First-principles data

| Compound | Space group | Case | Functional | γ_surf [J m-2] |
|---|---|---|---|---|
| Zn2Ni3O8 | C2/m | (201) surface, ending in half a plane of Ni over 2 O | r²SCAN+U | 1.1 |